crystal; space group; case; functional; remark; result
alpha-quartz SiO2; P3221; Ge on Si's site next to interstitial H, net spin 0 μB at charge +1 and 1 μB at charge 0; hybrid DFT (HSE06); "it has rearranged away from the named sites; one charge is never the lowest (negative U); one vibration describes it poorly; such values missed their lab check"; "Huang-Rhys parameter for charge state +1, from the relaxed geometry of charge state 0 84; effective phonon energy ħΩ in charge state +1, along the +1/0 configuration coordinate 35 meV; Huang-Rhys parameter for charge state 0, from the relaxed geometry of charge state +1 72; effective phonon energy ħΩ in charge state 0, along the +1/0 configuration coordinate 29 meV; free-to-bound emission linewidth at 0 K (hole capture in charge state 0) 0.57 eV"
rhombohedral LaAlO3; R-3c; Zr on La's site; DD-RSH-CAM; "less sure for a partly filled d or f shell; r2SCAN misplaces the host's 4f levels; the host's gap may be too wide; this method missed its lab check"; "charge-state transition level (+/0) referenced to the VBM 5.06 eV; charge-state transition level (+/0) under the CBM 1.35 eV; charge-state transition level (0/−) referenced to the VBM 6.15 eV; charge-state transition level (0/−) under the CBM 0.27 eV"
ordered GeSe₀.₂₅S₀.₇₅; P1̄, #2; Si at the Se position, atomically ordered alloy; hybrid DFT (HSE06); "not converged with the cell's size; a charge may not be stable"; "zero-phonon line (ZPL) for electron capture at q = -1 0.97 eV; relaxation energy for electron capture in charge state -1 0.27 eV; mean phonon energy of the q → q − 1 electron-capture transition with q = -1 28 meV; lower limit of the Huang-Rhys parameter for electron capture at q = -1 9.8; classical CC-diagram barrier to nonradiative electron trapping by a defect of charge -1 0.45 eV; photoluminescence peak energy for radiative recombination of a conduction-band electron with the defect in charge state -1 0.70 eV"
otherwise H-terminated Ge(110); -; "reaction GeCl2(g) → GeCl2* (addition to dangling bonds; the Ge atom bridges the two sites) at two bonded surface atoms (bare Ge and bare Ge), 1.36 nm² simulation cell"; r2SCAN+rVV10; -; "product r(Ge–Ge), min of 2 new bonds 2.48 Å; newly formed Ge–Ge bond length in the product (longer of two) 2.48 Å"